Computed values

With r²SCAN, we obtain for a Zn atom (bonded to 4 O; 3.71 Å from the defect) at interstitial H (charge -1; as a hydroxyl; nearest metals Zn at 2.1 Å, Ga at 2.4 Å, In at 2.5 Å, Zn at 2.6 Å and Zn at 2.7 Å) in InGaZnO4 (amorphous) (remark: such values missed their lab check; a learned potential made the glass; metals trap two of the electrons, and in HSE06 such forms are almost never as stable as charge +1; includes a lasting rearrangement of the glass) a ⁶⁷Zn quadrupolar coupling constant C_Q of 33.0 MHz and a η (EFG) of 0.35.